Within r2SCAN+rVV10, a surface Ni atom (bonded to 6 Al and 4 Ni, and to Si of the adsorbate; 0.1 Å below the adsorbate-free surface's top heavy atom) beside reacted SiBr4 (split into Br3Si (on Al and Ni) and Br (on Al and Ni)) on NiAl(110) (clean surface) (at a coverage of 1.08/nm²) (remark: other products may be lower) is found to have a shortest bond length Ni-Al of 2.44 Å, a longest bond length Ni-Al of 2.52 Å, a shortest bond length Ni-Ni of 2.80 Å, a longest bond length Ni-Ni of 2.94 Å and a bond length Ni-Si (to the adsorbate) of 2.17 Å.